Computed values

According to LAK ΔSCF on r2SCAN geometries, an In atom (neighbours O at 2.05, 2.10, 2.14, 2.25 and 2.29 Å; H at 1.97 Å; nearest metal Ga at 2.96 Å; 1.97 Å from the defect) at an O vacancy holding two H (charge 0; as two H on metals; the missing O was bonded to 3 In and 1 Zn; nearest metals Zn at 1.9 Å, In at 2.2 Å, In at 2.2 Å, In at 2.3 Å and Ga at 3.1 Å) in InGaZnO4 (amorphous, quench rate = 3 K/ps) (remark: not checked against measurements; a learned potential made the glass) has a core-level In 3d binding-energy shift (relative to its element's mean in the defect-free film) of -0.31 eV.